With r²SCAN, we obtain for Os3Te2Se6 (space group R-3) a cell volume per atom of 21.9 Å^3/atom.
Calculations on ScHf6TaGe16 (space group #35) with r²SCAN yield a cell volume per atom of 17.6 Å^3/atom.
Calculations on TiGe6NbMoF24 (space group P-1) with r²SCAN+U+rVV10 yield a cell volume per atom of 14.5 Å^3/atom.
With r²SCAN, we obtain for Y15CuTi15MoO56 (space group C2) a cell volume per atom of 11.7 Å^3/atom.